N$_{O}$ in monoclinic HfO$_2$ (P2$_1$/c) (O site, CN = 3 (Hf), d$_{avg}$ = 2.08 Å, M = 1 μB (q = +4), 0 μB (q = +3), metastable at q = +3) was studied in hybrid DFT (HSE06) (remark: it has rearranged away from the named sites; one charge is never the lowest (negative U); such energies were too low in their lab check), where its vertical emission energy if radiative (electron capture at charge +4) equals 2.28 eV.